Computed values

| crystal | symmetry | case | theory | result |
|---|---|---|---|---|
| Au<sub>4</sub>Pt<sub>5</sub>(100) surface | I4/mmm, tetragonal | 8.5 Å thin film | vdW-DF3-opt2 | DOS within ~0.2 eV of E<sub>F</sub> 1.203 states/eV per atom |
| BeCd<sub>5</sub>S<sub>3</sub>Te<sub>3</sub> | Cm, monoclinic | - | r²SCAN50 | theoretical VBM–CBM gap 3.98 eV |